With PBEsol, we obtain for TiNi3 in Pm-3m, No. 221 (fixed TiIr3 cell) (remark: doubtful: the average over energy may be far from the value at the Fermi level itself, and can even change the other way) a density of states within about 0.2 eV of the Fermi level of 1.005 states/eV per atom and a mean Fermi velocity of 1.181 10⁵ m/s.

With PBEsol, we obtain for Ti2Pt2GeSi in R3m, No. 160 a hole mass (harmonic mean over directions) of 0.698 m_e, a shear modulus (Hill average) of 68.83 GPa, a Young's modulus (Hill average) of 182.3 GPa, an elastic constant C11 of 278.8 GPa and an elastic constant C12 of 127.8 GPa.

With r²SCAN, we obtain for YAu2Si2 in I4/mmm a phonon-limited resistivity at 300 K of 19 μΩ cm.

Calculations on ScInAl2N4 in P-4m2, No. 115 with r²SCAN (remark: without LO-TO splitting) yield a highest zone-center phonon frequency of 758 cm-1.

Calculations on HfTiMoPt in I4/mmm, No. 139 with r²SCAN yield a density of states within about 0.4 eV of the Fermi level of 0.636 states/eV per atom, a highest zone-centre vibration of the computed cell of 274.0 cm⁻¹ and an energy of mixing from Hf2MoPt and Ti2MoPt in the P4/mmm structure of 27.83 meV/atom.

With SCAN, we obtain for Si3CSn2 in Imm2, No. 44 (under biaxial strain of -0.75% in the (100) plane) a density of states within about 0.2 eV of the Fermi level of 0.107 states/eV per atom.

Calculations on CuC2N3 in Cmcm, No. 63 (under biaxial strain of +1% in the (010) plane) with HLE17 yield a computed band gap of 3.6 eV.

Calculations on CsKAs2O4 in C2, No. 5 with SevenNet-0 (machine-learned potential) yield a volume of 21 Å³/atom.

With HISS, we obtain for GaAl5N5Sb in P3m1, No. 156 a computed band gap of 0.0 eV.

Calculations on SrLa2HfO6 in R-3, No. 148 with WC yield a formation energy of -3.5 eV/atom.

Calculations on MnAu2 in Immm, No. 71 with PBEsol+SOC yield a density of states within about 0.2 eV of the Fermi level of 0.326 states/eV per atom, a largest spin moment on one atom of 3.840 μB and a largest orbital moment on one atom, in size of 0.014 μB. Experiment gives MnAu2 (CaC2 type, I4/mmm) an ordered moment of 3 μB (for Mn).

With vdW-DF2, we obtain for Ag2CuGeS4 in I-4, No. 82 a density of states within about 0.2 eV of the Fermi level of 0.842 states/eV per atom.

Calculations on TaRh2Al in P4/mmm with PET-OMAD-S (machine-learned potential) yield a shear modulus (Hill average) of 102.6 GPa, a Young's modulus (Hill average) of 265.5 GPa, an elastic constant C11 of 365.5 GPa, an elastic constant C12 of 119.9 GPa, an elastic constant C13 of 159.8 GPa and an elastic constant C33 of 319.6 GPa.

With PBEsol, we obtain for Nb11Os in Immm, No. 71 (at 6 GPa) (remark: without LO-TO splitting) a highest zone-center phonon frequency of 253 cm-1.

With WC, we obtain for CdP2 in P6_3/mmc, No. 194 a density of states within about 0.2 eV of the Fermi level of 0.122 states/eV per atom.

Calculations on GaAl2As3 in P6_3mc, No. 186 with r²SCAN yield a lowest optical phonon at the zone centre (negative if imaginary) of 41.12 cm⁻¹, a mean lattice thermal conductivity at 300 K of 43.41 W/(m K), a lattice thermal conductivity across the c axis at 300 K of 49.48 W/(m K), a lattice thermal conductivity along the c axis at 300 K of 31.27 W/(m K) and a mean lattice thermal conductivity at 300 K with a single isotope of each element of 43.99 W/(m K).

With optB86b-vdW, we obtain for Sr2NiAgSi6 in Amm2, No. 38 (remark: doubtful: it includes the strain energy of another functional's geometry) a formation energy of -0.4 eV/atom.

With DD-r2SCANH, we obtain for WMoS3Se in P3m1, No. 156 (at 1 GPa) a computed band gap of 1.1 eV.

With r²SCAN, we obtain for In6PN4Sb in P3m1, No. 156 a formation energy of 0.0 eV/atom.

Calculations on ZnCdSi2P3As in P1, No. 1 with PBEsol yield a hole mass (harmonic mean over directions) of 0.271 m_e, a shear modulus (Hill average) of 44.42 GPa, a Young's modulus (Hill average) of 113.0 GPa, a highest zone-centre vibration of the computed cell of 477.4 cm⁻¹, an energy of mixing from Zn2Si2P3As and Cd2Si2P3As in the C2 structure of 10.34 meV/atom and a Poisson's ratio (Hill average) of 0.272.

With HSE06, we obtain for Sn2GeSi in P3m1, No. 156 (under biaxial strain of +1.5% in the (11-20) plane) a density of states within about 0.2 eV of the Fermi level of 0.130 states/eV per atom.

With BEEF-vdW, we obtain for TaNbMo2 in C2/m, No. 12 a volume of 17 Å³/atom.

Calculations on HfTiIr2Ag2Ga2 in P-4m2, No. 115 with PBEsol+DMFT yield a computed band gap of 0.0 eV.

Calculations on Al2SbBi in I-42d, No. 122 with HSE06 yield a computed smallest direct gap of 1.181 eV.

Calculations on CdMoF6 in R-3, No. 148 with SevenNet-0 (machine-learned potential) (remark: without LO-TO splitting) yield a highest zone-center phonon frequency of 594 cm-1.

With PBEsol, we obtain for AlBP2 in P3m1 (+1% uniaxial strain along [1-100]) a volume of 16 Å³/atom.

With HISS, we obtain for SrMgZnAl2 in I-4m2, No. 119 a computed band gap of 0.0 eV.

With mTASK, we obtain for LiInO2 in P3m1, No. 156 (fixed LiTlO2 cell) a computed smallest direct gap of 4.064 eV.

With EV93, we obtain for RbLaSSe in R3m, No. 160 a mean electron effective mass of 0.89 m_e.

With LDA, we obtain for B2AsSb in R3m (-3% uniaxial strain along [1-100]) a volume of 15 Å³/atom.

With r2SCAN+SOC, we obtain for In3Al2N3As2 in R3m, No. 160 (at 1.5 GPa) a volume of 18 Å³/atom.

Calculations on Ti2NAs in R3m with RPA@r2SCAN yield a formation energy of -1.3 eV/atom.